Computed values

1. O interstitial in amorphous InGaZnO4 (cooling rate 3 K/ps), charge 0, as a peroxide ion, with O bonded to Zn at 2.05 Å, In at 2.24 Å, In at 2.26 Å, and O bonded to In at 2.13 Å, In at 2.17 Å: r²SCAN (remark: a learned potential made the glass) O–O bond length 1.465 Å, harmonic frequency of the defect's highest localized mode with the host clamped 927 cm-1, mean q_Bader of that O -0.71 e
2. defect of charge +2 consisting of holes self-trapped as a peroxide in an amorphous oxide of indium, gallium and zinc in the atomic ratio 4:2:3, charge +2, as a peroxide ion, with O bonded to Zn at 2.01 Å, In at 2.18 Å, and O bonded to Ga at 1.97 Å, In at 2.22 Å: r²SCAN (remark: a learned potential made the glass) O–O bond length 1.485 Å, harmonic frequency of the defect's highest localized mode with the host clamped 858 cm-1, mean q_Bader of that O -0.69 e